First-principles data

crystal	space group	system	functional	remark	result
As1 Ba1 Li2 P1	I4mm	-	SOGGA	-	ΔE_f -0.84 eV atom⁻¹
BaBeSbH	P3m1	-	r²SCAN+D4	-	harmonic mean of the directional hole effective masses 0.521 m_e
Ca2 Co1 Fe3 P2 Si2	C2	-	MACE-MPA-0 (machine-learned potential)	-	bulk modulus 106 GPa
As1 Be4 Cs1 P2	P4/mmm	-	PET-MAD-S 1.6 (machine-learned potential)	-	elastic stiffness c44 33.62 GPa; ν_H 0.193; polycrystalline longitudinal sound velocity 5.446 km/s; transverse wave speed c_T in a polycrystalline solid 3.358 km/s; Debye temperature Θ_D from the average sound velocity 423.1 K
L10 PdCu	-	-	r²SCAN	-	theoretical density 10.67 g/cm3; ⟨d_NN⟩ 2.581 Å; lattice parameter a 2.976 Å; c-axis length 2.987 Å; average nearest-neighbor distance at the 12-coordinate Pd site 2.713 Å
TiRuPdPt	Pmmm	-	BEEF-vdW	-	ΔE_f -0.51 eV atom⁻¹
marcasite FeS2	Pnnm	-0.75% biaxial strain in the (001) plane	mBJ	-	calculated E_g (direct) 2.231 eV
Ca6 S8 Zr1	Fm-3m	-	HSE06	-	calculated band-gap energy 3.08 eV
Mo1 Pt2 Zn1	P4/mmm	-	PBEsol	without LO-TO splitting	highest phonon wavenumber at q = 0 (without LO–TO splitting) 234 1/cm
Cu1 Hf1 Zr2	P4/mmm	-	PET-OMat-S (machine-learned potential)	-	min. optical phonon freq. at Γ (imag. as negative) 96.23 1/cm
Br1 Cl3 Sr4 Te2	Cm	-	PBEsol	-	ΔE_f -2.18 eV atom⁻¹
InBiSe4	P2/c	-	HSE06	without LO-TO splitting	highest phonon wavenumber at q = 0 (without LO–TO splitting) 275 1/cm
GaAl3N3P	Cm	+1.5% biaxial strain in the (010) plane	LDA	-	volume per atom 12.8 Å^3/atom
K2 Rb2 Se1 Te1	R3m	-	PBEsol	-	static dielectric constant κ 6.3
NbGeP	P4/nmm	-	PET-MAD-S 1.6 (machine-learned potential)	-	elastic stiffness c44 44.15 GPa; ν_H 0.283; polycrystalline longitudinal sound velocity 5.825 km/s; transverse wave speed c_T in a polycrystalline solid 3.206 km/s; Debye temperature Θ_D from the average sound velocity 421.6 K
ScCu2AlO4	P-3m1	-	PET-OMat-S (machine-learned potential)	without LO-TO splitting	highest phonon wavenumber at q = 0 (without LO–TO splitting) 735 1/cm
VNi5	C2/m	+0.5% uniaxial strain along [001]	PBEsol	-	min. optical phonon freq. at Γ (imag. as negative) 183.3 1/cm
Co2 Ge2 Sc1 Zn1	P-3m1	-	MACE-MPA-0 (machine-learned potential)	-	ΔE_f -0.41 eV atom⁻¹
Ta2V3W	R-3m	-	SevenNet-0 (machine-learned potential)	without LO-TO splitting	highest phonon wavenumber at q = 0 (without LO–TO splitting) 182 1/cm
Cl3 I3 Lu2	P-6	on the lattice of La2Cl3I3	DD-RSH-CAM	-	calculated band-gap energy 4.85 eV
Cd2 Mg1 S4 Zn1	R3m	-	HSE06	without LO-TO splitting	highest phonon wavenumber at q = 0 (without LO–TO splitting) 376 1/cm
Pb2AlTaO6	P4/mmm	-	MACE-MPA-0 (machine-learned potential)	without LO-TO splitting	highest phonon wavenumber at q = 0 (without LO–TO splitting) 676 1/cm
Cu1 Sc1 Y1	I4mm	on the lattice of YScAg	PBEsol	-	net spin moment 0.07 μ_B/atom
TaV2N3	P63mc	-	r²SCAN	-	ΔE_f -0.95 eV atom⁻¹
Mg1 N1 Na1	Ama2	-	HSE06	-	calculated E_g (direct) 0.440 eV
RbKMg2As2	P4mm	-	PBEsol+D3(BJ)	-	volume per atom 25.7 Å^3/atom
BaAgGa3	I-4m2	-	PET-MAD-S 1.6 (machine-learned potential)	-	VRH shear modulus G 30.88 GPa; E_VRH 76.93 GPa; elastic stiffness c11 91.08 GPa; elastic stiffness c12 24.65 GPa; elastic stiffness c13 36.00 GPa; elastic stiffness c33 78.17 GPa
In2 Mg6 Pt1	P-62m	-	r²SCAN	doubtful	density of states N(E) averaged over approximately E_F ± 0.2 eV 0.304 states/eV per atom
C6 Mo3 Si2 Ti1	P3m1	-0.75% uniaxial strain along [0001]	HSE06	-	density of states N(E) averaged over approximately E_F ± 0.4 eV 0.304 states/eV per atom; E_strained − E_unstrained 0.731 meV/atom; axial stress under uniaxial loading (tensile positive) -2.703 GPa
Ge1 Ta2	I4/mmm	-	r²SCAN	-	ΔE_f -0.18 eV atom⁻¹
Cd2 Hg2 S5 Zn1	Cm	-	HSE06	-	volume per atom 24.4 Å^3/atom
Mn2 Pb3 Se2 Te3	R3m	-	SevenNet-l3i5 (machine-learned potential)	not the ground state	volume per atom 28.9 Å^3/atom